Simulation summary

## amorphous HfO2 with 6.7 OH per nm², HfI4 adsorbed on a full inhibitor layer of butylphosphonic acid (bound by BuPO3H2 + OH* → PC4H10O3* + H2O; 3.3 per nm²), less one molecule per cell,, 1.19 nm² cell
transition-state theory on rev-vdW-DF2//r²SCAN+rVV10 results
remark: not checked against measurements; one patch of a glass that a learned potential made; with estimated vibrations
activation energy of non-dissociative desorption at 250 °C (Arrhenius): 1.26 eV
log10 k_des (k_des in s⁻¹) for desorption of the intact molecule at 150 °C: 3.1
log10 k_des (k_des in s⁻¹) for desorption of the intact molecule at 250 °C: 6.0
log10 k_des (k_des in s⁻¹) for desorption of the intact molecule at 350 °C: 7.9

## amorphous SiO2 with 4.1 OH per nm², band of the Si-O stretch of OH bonded to Si (mixed with the motion of the slab's own bonds; the lower in wavenumber of 2 such; 2 modes per cell) at the reacting site after the step O-H* + O-HfCl3* → (O)2HfCl2* + HCl (earlier: HfCl4 binds at O-H and loses Cl as HCl), 1.5 nm² cell
r²SCAN+rVV10 results
remark: one small patch, and a learned potential made the glass; the product may have lower forms
average length of the bonds undergoing the stretching vibration: 1.618 Å
Cartesian force constant of the bonded pair projected onto the bond axis: 28.6 eV/Å²
participation of the named motion in the band: 55 %